First-principles data

Ca2ScPt7P3 (space group I-4m2) / PBEsol / DOS near E_F (about ±0.4 eV): 0.305 states/eV per atom
Cu2IrAl3 (space group P4/mmm) / SevenNet-l3i5 (machine-learned potential) (remark: without LO-TO splitting) / highest Γ-point phonon frequency: 374 cm⁻¹